compound & case & functional & remark & result \\
\hline
Se-site-doped 2H-MoSe2 (P63/mmc) with an atomic ratio Cl/(Se + Cl) of 2.08% (6.7×10²⁰ cm⁻³) & bulk, supercell with neutral dopants, fixed undoped r2SCAN+rVV10 lattice, Wyckoff site symmetry 3m, spin-orbit coupling omitted & TASK on r2SCAN+rVV10 geometries & not checked against measurements; another form is close in energy, and other methods may prefer it; its carriers are neither clearly free nor bound & energy of the electron valley a fraction 0.25 from K toward H, referenced to the CBM, undoped host 0.032 eV; E_VBM − E_v(K) in the undoped host 0.330 eV; change upon doping in how far the K valence valley lies below the VBM -0.005 eV \\
Se-site-doped 2H-WSe2 (P63/mmc) with an atomic ratio F/(Se + F) of 1% (3.2×10²⁰ cm⁻³) & bulk van der Waals crystal, ordered neutral dopants, lattice fixed at undoped-host r2SCAN+rVV10 values, m (Cs) site, without spin-orbit coupling & LAK on r2SCAN+rVV10 geometries & not checked against measurements; another form is close in energy, and other methods may prefer it & energy of the electron valley a fraction 0.25 from K toward H, referenced to the CBM, undoped host 0.261 eV; doped-minus-undoped energy of the conduction valley at 0.25 of the way from K to H relative to the conduction band edge -0.018 eV; E_VBM − E_v(K) in the undoped host 0.222 eV; change upon doping in how far the K valence valley lies below the VBM 0.002 eV \\
Se-site-doped 2H-MoSe2 (P63/mmc) with an atomic ratio Sb/(Se + Sb) of 1% (3.2×10²⁰ cm⁻³) & layered bulk, neutral dopants in a periodic supercell, undoped r2SCAN+rVV10 lattice parameters, without SOC & TASK on r2SCAN+rVV10 geometries & not checked against measurements & energy of the electron valley a fraction 0.25 from K toward H, referenced to the CBM, undoped host 0.032 eV; doped-minus-undoped energy of the conduction valley at 0.25 of the way from K to H relative to the conduction band edge 0.011 eV; E_VBM − E_v(K) in the undoped host 0.330 eV; change upon doping in how far the K valence valley lies below the VBM -0.079 eV \\
2H-WSe2 (P63/mmc) with P on 1% of the Se sites (3.2×10²⁰ cm⁻³) & bulk layered crystal, periodic array of neutral dopants, at the undoped r2SCAN+rVV10 lattice, no spin-orbit coupling & LAK on r2SCAN+rVV10 geometries & not checked against measurements & energy of the electron valley a fraction 0.25 from K toward H, referenced to the CBM, undoped host 0.260 eV; doped-minus-undoped energy of the conduction valley at 0.25 of the way from K to H relative to the conduction band edge -0.005 eV; E_VBM − E_v(K) in the undoped host 0.223 eV; change upon doping in how far the K valence valley lies below the VBM 0.029 eV \\
2H-WS2 (P63/mmc) with Cl on 6.25% of the S sites (2.3×10²¹ cm⁻³) & bulk layered crystal, periodic array of neutral dopants, at the undoped r2SCAN+rVV10 lattice, site symmetry 3m, no spin-orbit coupling & r2SCAN on r2SCAN+rVV10 geometries & not checked against measurements; another form is close in energy, and other methods may prefer it & energy of the electron valley a fraction 0.25 from K toward H, referenced to the CBM, undoped host 0.168 eV; doped-minus-undoped energy of the conduction valley at 0.25 of the way from K to H relative to the conduction band edge 0.199 eV \\
oxygen-doped 2H-WSe2 (P63/mmc) at a doping concentration of 2.0×10²¹ cm⁻³ (6.25% of Se sites) & layered bulk, neutral dopants in a periodic supercell, undoped r2SCAN+rVV10 lattice parameters, without SOC & LAK on r2SCAN+rVV10 geometries & not checked against measurements & energy of the electron valley a fraction 0.25 from K toward H, referenced to the CBM, undoped host 0.263 eV; doped-minus-undoped energy of the conduction valley at 0.25 of the way from K to H relative to the conduction band edge -0.260 eV; E_VBM − E_v(K) in the undoped host 0.222 eV; change upon doping in how far the K valence valley lies below the VBM 0.225 eV \\
2H-MoSe2 (P63/mmc) with Te on 2.08% of the Se sites (6.7×10²⁰ cm⁻³) & bulk layered crystal, periodic array of neutral dopants, at the undoped r2SCAN+rVV10 lattice, no spin-orbit coupling & HSE06 on r2SCAN+rVV10 geometries & not checked against measurements & energy of the electron valley a fraction 0.25 from K toward H, referenced to the CBM, undoped host 0.170 eV; doped-minus-undoped energy of the conduction valley at 0.25 of the way from K to H relative to the conduction band edge 0.032 eV; E_VBM − E_v(K) in the undoped host 0.272 eV; change upon doping in how far the K valence valley lies below the VBM -0.007 eV \\